{"compound": "In2WBr6 (indium tungsten bromide)", "space_group": "Fm-3m", "method": "MACE-MPA-0 (machine-learned potential)", "remark": "without LO-TO splitting", "highest phonon wavenumber at q = 0 (without LO–TO splitting) [cm⁻¹]": 198}
{"compound": "CBr3F3Ge", "space_group": "C2/m", "system": "at 2 GPa", "method": "r2SCAN+D3(BJ)", "CBM effective mass [mₑ]": 1.47}
{"compound": "intermetallic Ta2MnRu3", "space_group": "P4/mmm", "method": "DFT (PBEsol)", "magnetization M [Bohr magnetons per atom]": 0.73}
{"compound": "intermetallic NbNi5", "space_group": "C2/m", "method": "DFT (r2SCAN)", "unit-cell parameter a [Å]": 8.072, "lattice parameter b [Å]": 3.553, "lattice parameter c [Å]": 5.103, "volumetric mass density [g cm⁻³]": 9.278, "mean nearest-neighbor separation [Å]": 2.489, "angle between the a and c axes of the conventional cell [degrees]": 109.1}
{"compound": "SnBi4S7 (tin bismuth sulfide)", "space_group": "Cm", "method": "rev-vdW-DF2", "CBM effective mass [mₑ]": 0.24}
{"compound": "Pb2NbIrO6 (lead niobium iridium oxide)", "space_group": "Fm-3m", "method": "HSEsol", "calculated energy gap [eV]": 1.92}
{"compound": "Ba4BiO6 (barium bismuth oxide)", "space_group": "R-3c", "system": "+2.4% biaxial strain in the (10-10) plane", "method": "MACE-MPA-0 (machine-learned potential)", "mean atomic volume [Å3/atom]": 20.3}
{"compound": "GaAl3P3Sb", "space_group": "R3m", "method": "DFT-LDA", "C13 [GPa]": 40.69, "C33 [GPa]": 154.3, "C44 [GPa]": 39.96, "Hill-averaged Poisson ratio": 0.260, "theoretical Vickers hardness (Hv, empirical model) [GPa]": 6.766, "polycrystalline P-wave velocity [km/s]": 6.299}